Simulation summary

PtAs (space group P63/mmc) / PET-MAD-S 1.6 (machine-learned potential) / E_f: -0.29 eV atom⁻¹